Computed values

| Formula | System | Method | Remark | Transition-state energy (relative to the separated reactants) [eV] | Activation barrier (from the adsorbed state) [eV] |
|---|---|---|---|---|---|
| bare Cu(111) | reaction [C5H4N]* + Ru(chd)(CO)3 → [C5H4N]Ru(chd)(CO)2* + CO (Ru(chd)(CO)3 = tricarbonyl(1,3-cyclohexadiene)ruthenium) at a full inhibitor layer of pyridine (bound by pyridine → C5H4N* + ½ H2; 4.7 per nm²), less one molecule per cell,, 1.48 nm² cell | rev-vdW-DF2//r2SCAN+rVV10 | not checked against measurements; from a constrained structure, not a true saddle | 2.84 | 3.40 |